First-principles data

Formula; System; Theory; Remark; Result
gaseous B(CO); name: carbonylboron; binary-encounter-Bethe (BEB) theory on Hartree-Fock orbitals with an ωB97M-V threshold; this method missed its lab check; total electron ionization (EI) cross-section maximum 4.58 Å²
gaseous SnCl2(NH3); name: amminedichlorotin; binary-encounter-Bethe (BEB) theory on Hartree-Fock orbitals with an ωB97M-V threshold; this method missed its lab check; total electron ionization (EI) cross-section maximum 13.5 Å²
gaseous SeHCl; name: chlorohydridoselenium; binary-encounter-Bethe (BEB) theory on G0W0 levels//ωB97X-D3(BJ); this method missed its lab check; total electron ionization (EI) cross-section maximum 8.27 Å²
gaseous tBu; name: tert-butyl radical; binary-encounter-Bethe (BEB) theory on G0W0 levels//ωB97X-D3(BJ); this method missed its lab check; total electron ionization (EI) cross-section maximum 12.0 Å²
gaseous RuCp(SiH3)(CO)2; name: dicarbonyl(cyclopentadienyl)(silyl)ruthenium; binary-encounter-Bethe (BEB) theory on G0W0 levels//ωB97X-D3(BJ); not checked against measurements; "total electron ionization (EI) cross-section maximum 28.0 Å²; electron energy at the ionization cross section maximum 75 eV"
gaseous W(CO)3; name: tricarbonyltungsten; binary-encounter-Bethe (BEB) theory on G0W0 levels//ωB97X-D3(BJ); not checked against measurements; "total electron ionization (EI) cross-section maximum 16.4 Å²; electron energy at the ionization cross section maximum 78 eV"
gaseous ZnEt2(py); name: diethyl(pyridine)zinc; binary-encounter-Bethe (BEB) theory on Hartree-Fock orbitals with an ωB97M-V threshold; this method missed its lab check; total electron ionization (EI) cross-section maximum 26.2 Å²
gaseous In(O2CH)3; name: tris(formato)indium; binary-encounter-Bethe (BEB) theory on G0W0 levels//ωB97X-D3(BJ); this method missed its lab check; total electron ionization (EI) cross-section maximum 18.6 Å²
gaseous S(OH); name: hydroxosulfur; binary-encounter-Bethe (BEB) theory on Hartree-Fock orbitals with an ωB97M-V threshold; this method missed its lab check; total electron ionization (EI) cross-section maximum 5.11 Å²
gaseous Ni(PF3)4; name: tetrakis(trifluorophosphine)nickel; binary-encounter-Bethe (BEB) theory on G0W0 levels//ωB97X-D3(BJ); not checked against measurements; "total electron ionization (EI) cross-section maximum 26.9 Å²; electron energy at the ionization cross section maximum 115 eV"
gaseous SiCl2(SMe2); name: dichloro(dimethyl sulfide)silicon; binary-encounter-Bethe (BEB) theory on Hartree-Fock orbitals with an ωB97M-V threshold; this method missed its lab check; total electron ionization (EI) cross-section maximum 18.7 Å²
gaseous Mg(iPr)Cl; name: chloro(isopropyl)magnesium; binary-encounter-Bethe (BEB) theory on Hartree-Fock orbitals with an ωB97M-V threshold; this method missed its lab check; total electron ionization (EI) cross-section maximum 14.3 Å²